DFT results

According to PBEsol, CoNi₃SiV₃ [#6] has an average first-shell bond length around the V site of 2.488 Å.
At the MACE-MPA-0 (machine-learned potential) level, Al₃GaN₆Sc₂ [#8] (ε = +1% along [100], all other strain components zero) shows a ΔE vs. the undeformed cell of 0.846 meV/atom and a uniaxial tensile stress (negative in compression) of 2.691 GPa.
At the revPBE level, Mg2Hg2Se3Te [Cm] shows a me* of 0.09 m0.
At the PBE level, TaN [P63mc] (at 8 GPa) shows a lowest zone-center optical phonon frequency (negative if imaginary) of 75.46 1/cm.